DFT results

* Al2Pt (Fm-3m, #225), vacancy-mediated Sb diffusion, Al-site species + V_Al pair, chemical-potential range cut off by elemental precipitation or spontaneous vacancies, stability against other compounds not imposed: PBEsol on r2SCAN geometries (remark: the same calculation in r2SCAN missed its lab check; diffusion in real samples may be far faster) Pt-rich activation energy for diffusion via equilibrium vacancies 2.13 eV, Al-rich activation energy for diffusion via equilibrium vacancies 3.43 eV
* RhCl(PF3)2 + SiHCl3 → Rh(SiCl3)(PF3)2 + HCl (silylation, gas phase): PW6B95-D3(BJ)//ωB97X-D3(BJ) (remark: not checked against measurements; an atom bridges the metal and another atom in the product) enthalpy of reaction at 298 K -1.0 kJ mol⁻¹